Within r²SCAN, CdAg2Na2Cl6 (space group No. 12) is found to have an electron effective mass of 0.41 mₑ.